organosilicate glass (SiCOH) with CH3/Si = 2/3 (Si27C18O45H54 model), reaction Si-O + HCl → Si-Cl + H-O of one molecule with one Si-O bond, single site chosen for low product energy, bond length: 1.64 Å, attacked Si coordination: 3 O + 1 C, leaving O coordination: 2 Si, bond angle at that O: 140° by r2SCAN on r2SCAN+rVV10 geometries (remark: not checked against measurements; the glass is a bond-switching model) -> energy of the unreacted molecule adjacent to the bond vs. the isolated molecule and guest-free glass 0.02 eV
amorphous InGaZnO4 of low density (5.53 g/cm³), Ga atom (neighbours O at 1.76, 1.82 and 1.94 Å; H at 1.72 Å; nearest metal Zn at 3.03 Å; 1.72 Å from the defect) at an O vacancy holding one H (charge +1; as H on metal; the missing O was bonded to 1 In and 2 Ga; nearest metals Ga at 1.8 Å, Ga at 1.8 Å, In at 2.2 Å, Zn at 3.4 Å and In at 3.4 Å) by LAK ΔSCF on r2SCAN geometries (remark: not checked against measurements; a learned potential made the glass; without the cell's charged background, about 0.2 eV higher per unit of positive charge) -> Ga 2p XPS binding energy shift vs. the mean over Ga atoms in the defect-free film 0.72 eV
lanthanum- and aluminum-doped Pca2_1 HfO2 with the two dopants on 6.25% and 6.25% of the cation sites respectively and 3.12% of the O sites vacant for charge compensation, unstressed, a single quasi-random Hf28La2Al2O62 supercell, uniform P reversal in which polar and spacer layers trade places by LDA (remark: not checked against measurements; the polar phase is strongly distorted; includes an atom's hop to another site) -> ferroelectric switching barrier 26.4 meV per formula unit, energy offset of the reversed-polarization state from the starting state, without dopant migration 9.4 meV per formula unit, spontaneous polarisation along c, taken as half the switched charge 44.7 μC/cm²
excess Ir atom in non-crystalline Ti42C17N41, relaxed from the largest voids, site-averaged by r2SCAN (remark: a learned potential made the glass) -> Ir Bader charge in the transition state for the lowest-barrier migration hop -0.15 e, volume of the Bader basin of Ir at the easiest hop's saddle 20.5 Å^3, magnetic moment of Ir at the saddle point of the jump with the lowest migration barrier 0.0 Bohr magnetons, nearest-neighbor distance of Ir at the saddle point of the lowest-barrier hop 2.01 Å